Computed values

Task: estimate the r²SCAN+rVV10 with HSE06 band edges result for the PrOI(001)/FeAs2(101) interface (remark: 4f levels left out).
Answer: valence band step from FeAs2 to PrOI -2.11 eV and conduction band step from FeAs2 to PrOI 0.886 eV

Q: What does r²SCAN+rVV10 with HSE06 band edges give for the RhF3(01-12)/AlInN2(010) [wurtzite (10-10)] interface?
A: The valence band step from AlInN2 to RhF3 is -0.741 eV and the conduction band step from AlInN2 to RhF3 is -0.0535 eV.

Task: estimate the r²SCAN+rVV10 with HSE06 band edges result for the MnO2(110)/ZnSe(110) interface.
Answer: valence band step from ZnSe to MnO2 -1.19 eV and conduction band step from ZnSe to MnO2 -1.76 eV

Experimentally, the interface of GaN with Si3N4 has a valence band offset of 0.6 eV (Si3N4's edge is the higher, MBE film, in situ XPS). Experimentally, the interface of GaN with Si3N4 (amorphous) has a conduction band offset of 2.3 eV (Si3N4's edge is the higher, approximate, nominal SiN, LPCVD film).
Q: What does r²SCAN+rVV10 with HSE06 band edges give for the trigonal Si3N4(10-10)/cubic GaN(110) interface?
A: The valence band step from GaN to Si3N4 is -0.445 eV and the conduction band step from GaN to Si3N4 is 2.69 eV.

Q: What does r²SCAN+rVV10 with HSE06 band edges give for the Ca2AsI(10-14)/Ge(100) interface?
A: The valence band step from Ge to Ca2AsI is -1.05 eV and the conduction band step from Ge to Ca2AsI is 0.386 eV.

Task: estimate the r²SCAN+rVV10 with HSE06 band edges result for I4/mmm Cs2HgO2(101) on Fm-3m Mg2Ge(111), fit 2.
Answer: valence band step from Mg2Ge to Cs2HgO2 -3.19 eV and conduction band step from Mg2Ge to Cs2HgO2 -0.204 eV

Q: What does r²SCAN+rVV10 with HSE06 band edges give for P-4m2 AlInAs2(100) [zincblende (110)] on Im-3 IrAs3(110)?
A: The valence band step from IrAs3 to AlInAs2 is -1.10 eV and the conduction band step from IrAs3 to AlInAs2 is -0.434 eV.

Task: estimate the r²SCAN+rVV10 with HSE06 band edges result for the NaInSe2(10-11)/trigonal Pr2O3(01-11) interface (remark: 4f levels left out).
Answer: valence band step from Pr2O3 to NaInSe2 0.889 eV and conduction band step from Pr2O3 to NaInSe2 -2.52 eV

Q: What does r²SCAN+rVV10 with HSE06 band edges give for R-3m Ba3As2O8(01-12) on Pm-3m SrTiO3(110)?
A: The valence band step from SrTiO3 to Ba3As2O8 is -0.548 eV and the conduction band step from SrTiO3 to Ba3As2O8 is 2.39 eV.

Q: What does r²SCAN+rVV10 with HSE06 band edges give for the CaCO3(0001)/Si(111) interface?
A: The valence band step from Si to CaCO3 is -2.55 eV and the conduction band step from Si to CaCO3 is 3.47 eV.

Q: What does r²SCAN+rVV10 with HSE06 band edges give for P-43m Cu3VSe4(110) on R-3 CaPtF6(01-12)?
A: The valence band step from CaPtF6 to Cu3VSe4 is 3.45 eV and the conduction band step from CaPtF6 to Cu3VSe4 is 0.496 eV.

Q: What does r²SCAN+rVV10 with HSE06 band edges give for the SrTe(100)/BaZrO3(100) interface?
A: The valence band step from BaZrO3 to SrTe is 2.84 eV and the conduction band step from BaZrO3 to SrTe is 0.355 eV.

Task: estimate the r²SCAN+rVV10 with HSE06 band edges result for the Sm2O2S(0001)/AlP(111)B interface, coincidence cell 3 (remark: 4f levels left out).
Answer: valence band step from AlP to Sm2O2S -0.613 eV and conduction band step from AlP to Sm2O2S 1.05 eV

Q: What does r²SCAN+rVV10 with HSE06 band edges give for the RbLaO2(0001)/MgBr2(0001) interface?
A: The valence band step from MgBr2 to RbLaO2 is 4.97 eV and the conduction band step from MgBr2 to RbLaO2 is 4.26 eV.

Task: estimate the r²SCAN+rVV10 with HSE06 band edges result for I41/amd TiO2(112) on Fm-3m CaO(100).
Answer: valence band step from CaO to TiO2 -2.63 eV and conduction band step from CaO to TiO2 -4.35 eV

Q: What does r²SCAN+rVV10 with HSE06 band edges give for the Lu2O3(100)/AgYTe2(001) interface?
A: The valence band step from AgYTe2 to Lu2O3 is -3.40 eV and the conduction band step from AgYTe2 to Lu2O3 is 0.883 eV.

Task: estimate the r²SCAN+rVV10 with HSE06 band edges result for the SiS2(110)/CdCN2(01-12) interface.
Answer: valence band step from CdCN2 to SiS2 -1.33 eV and conduction band step from CdCN2 to SiS2 -1.05 eV

Q: What does r²SCAN+rVV10 with HSE06 band edges give for Fdd2 Sr3P4(100) on I-43d Bi4Si3O12(110)?
A: The valence band step from Bi4Si3O12 to Sr3P4 is 2.54 eV and the conduction band step from Bi4Si3O12 to Sr3P4 is -0.792 eV.

Task: estimate the r²SCAN+rVV10 with HSE06 band edges result for the AlInN2(010) [wurtzite (10-10)]/InGaN2(010) [wurtzite (10-10)] interface.
Answer: valence band step from InGaN2 to AlInN2 -0.393 eV and conduction band step from InGaN2 to AlInN2 0.528 eV

Task: estimate the r²SCAN+rVV10 with HSE06 band edges result for P63/mmc MoTe2(0001) on P63/mmc BaAgSb(0001).
Answer: valence band step from BaAgSb to MoTe2 -1.25 eV and conduction band step from BaAgSb to MoTe2 -0.394 eV

Task: estimate the r²SCAN+rVV10 with HSE06 band edges result for the BiOI(001)/trigonal La2O3(0001) interface.
Answer: valence band step from La2O3 to BiOI -0.587 eV and conduction band step from La2O3 to BiOI -3.85 eV

Q: What does r²SCAN+rVV10 with HSE06 band edges give for the LaGaO3(100)/BaO2(001) interface?
A: The valence band step from BaO2 to LaGaO3 is -1.04 eV and the conduction band step from BaO2 to LaGaO3 is 0.610 eV.

Q: What does r²SCAN+rVV10 with HSE06 band edges give for the SrMg2Sb2(0001)/Bi2Se3(0001) interface?
A: The valence band step from Bi2Se3 to SrMg2Sb2 is 1.14 eV and the conduction band step from Bi2Se3 to SrMg2Sb2 is 2.21 eV.

Q: What does r²SCAN+rVV10 with HSE06 band edges give for F-43m ZnSe(110) on Fm-3m HfO2(110)?
A: The valence band step from HfO2 to ZnSe is 2.36 eV and the conduction band step from HfO2 to ZnSe is -0.732 eV.

Task: estimate the r²SCAN+rVV10 with HSE06 band edges result for P31c Ge3N4(10-10) on F-43m ZnTe(110).
Answer: valence band step from ZnTe to Ge3N4 -2.12 eV and conduction band step from ZnTe to Ge3N4 -0.332 eV

Q: What does r²SCAN+rVV10 with HSE06 band edges give for the AuBr(001)/SrCaGe(001) interface?
A: The valence band step from SrCaGe to AuBr is -0.287 eV and the conduction band step from SrCaGe to AuBr is 1.36 eV.

Q: What does r²SCAN+rVV10 with HSE06 band edges give for Fm-3m Tl2PtCl6(111) on P63mc BeO(10-10)?
A: The valence band step from BeO to Tl2PtCl6 is 0.963 eV and the conduction band step from BeO to Tl2PtCl6 is -6.07 eV.

Q: What does r²SCAN+rVV10 with HSE06 band edges give for R-3m NaHF2(11-20) on P63mc AlN(11-20)?
A: The valence band step from AlN to NaHF2 is -4.62 eV and the conduction band step from AlN to NaHF2 is -0.855 eV.

Q: What does r²SCAN+rVV10 with HSE06 band edges give for the LiO(10-12)/YPtSb(100) interface?
A: The valence band step from YPtSb to LiO is -1.82 eV and the conduction band step from YPtSb to LiO is 1.90 eV.

Task: estimate the r²SCAN+rVV10 with HSE06 band edges result for P63/mmc K3Bi(0001) on R-3c Al2O3(01-12).
Answer: valence band step from Al2O3 to K3Bi 4.59 eV and conduction band step from Al2O3 to K3Bi -3.44 eV

Task: estimate the r²SCAN+rVV10 with HSE06 band edges result for the tetragonal HfO2(001)/Ca3Ti2O7(100) interface.
Answer: valence band step from Ca3Ti2O7 to HfO2 -0.752 eV and conduction band step from Ca3Ti2O7 to HfO2 1.52 eV

Task: estimate the r²SCAN+rVV10 with HSE06 band edges result for the SnSe(100) (Pnma)/GaAs(111)B interface.
Answer: valence band step from GaAs to SnSe -0.376 eV and conduction band step from GaAs to SnSe -0.699 eV